We ran phonons alone in PBEsol, at 300 K on LaSnBi (#63) and found that its mean free path of electrons at 300 K is 10.6 nm.

We ran phonons alone in PBEsol, at 300 K on LaNi2GeP (I4mm) and found that its mean free path of electrons at 300 K is 6.4 nm.

We ran phonons alone in PBEsol, at 300 K on CaAuSn (F-43m) and found that its mean free path of electrons at 300 K is 5.1 nm.

We ran phonons alone in PBEsol, at 300 K on MgAl$_{2}$Si$_{2}$ (#164) and found that its mean free path of electrons at 300 K is 8.7 nm.

When ScNiZnAl (#216) is calculated with phonons alone in PBEsol, at 300 K, the mean free path of electrons at 300 K is 6.1 nm.

When Zr2BS (P63/mmc) is calculated with phonons alone in PBEsol, at 300 K, the mean free path of electrons at 300 K is 4.9 nm.

When CsRh$_{2}$P$_{2}$ (#139) is calculated with phonons alone in PBEsol, at 300 K, the mean free path of electrons at 300 K is 13.9 nm.

We ran phonons alone in PBEsol, at 300 K on ScGaAl$_{2}$ (#123) and found that its mean free path of electrons at 300 K is 16.7 nm.